Simulation summary

monoclinic HfO2 (P21/c), interstitial Ti, net spin 1 μB at charge +3 and 0 μB at charge +2 by HSE (remark: the spin is unsure) -> mass-weighted displacement ΔQ between the charge states (+3/+2) 2.94 amu^½ Å, largest displacement of an atom between the charge states (+3/+2) 0.20 Å